Compound  Space group  Method  ε_elec from r2SCAN  experiment
monoclinic B2BeC36Si34  Cm, monoclinic  r2SCAN  6.71  -
monoclinic Ba2CaLi2N6Si2Sr  Cc, monoclinic  r2SCAN  5.00  -
triclinic BaGe3O9Sr2  P-1, triclinic  r2SCAN  3.08  -
Ra9Hg2Se9  I4/mmm  r2SCAN  5.36  -
orthorhombic O9Ta2Th2  C222_1, orthorhombic  r2SCAN  5.03  -
Ga2S3  Iba2  r2SCAN  5.28  Ga2S3 (γ, F-43m): electronic permittivity 5.8 (298 K, infrared reflectivity)
monoclinic Br2CdCl3Tl3  C2/m, monoclinic  r2SCAN  4.54  -
trigonal S14Sb4W7  P-3, trigonal  r2SCAN  10.61  -
triclinic Al15IrO40Ti8  P1, triclinic  r2SCAN  4.10  -
MoS2  P-6m2  r2SCAN  10.27  MoS2 (2H, P63/mmc): electronic permittivity 15.2 (in the basal plane, 298 K, Lorentz oscillator reflectance fit)
ZnBeAlPN4  I-4  r2SCAN  4.60  -
CuAlSeS  I212121  r2SCAN  6.38  -
orthorhombic GaIn3N4  Pmn2_1, orthorhombic  r2SCAN  7.90  -
Ge4TeSe3  Pmn21  r2SCAN  29.97  -
monoclinic HfO8Sn3  P2, monoclinic  r2SCAN  4.20  -
orthorhombic NO5SiTm2Y  Cmc2_1, orthorhombic  r2SCAN  3.94  -
Hg3W8Se16  P-3m1  r2SCAN  11.60  -
tetragonal Hg2InLiS4  I-4, tetragonal  r2SCAN  6.26  -
monoclinic La2O7Si2  C2/m, monoclinic  r2SCAN  3.18  -
delafossite AgAlO2  R-3m, rhombohedral  r2SCAN  5.31  -
pyrochlore O3W  -  r2SCAN  5.34  O3W (P21/c): electronic permittivity 5 (300 K)
hexagonal AgBaP  P6_3/mmc, hexagonal  r2SCAN  10.83  -
trigonal AlBiO6W  P3, trigonal  r2SCAN  4.99  -
triclinic Ga5V4O16(PO4)·H2O  P1, triclinic  r2SCAN  2.73  -
Na2HfGeO5  P212121  r2SCAN  3.24  -
hexagonal Al2C3CaSi  P6_3mc, hexagonal  r2SCAN  7.77  -
tetragonal Ag5Cd4CuIn10Li4S24  P-4, tetragonal  r2SCAN  6.44  -
tetragonal F2O8Zn9  P-4m2, tetragonal  r2SCAN  4.08  -
monoclinic Li3O4Sb  P2/c, monoclinic  r2SCAN  3.28  -
hexagonal Ba2BiNaSe  P6_3/mmc, hexagonal  r2SCAN  7.39  -
orthorhombic Al4C4Si  Pmmn, orthorhombic  r2SCAN  7.18  -
ZnSnP2  Pmc21  r2SCAN  10.18  ZnSnP2 (disordered zincblende, F-43m): electronic permittivity 8.3 (300 K)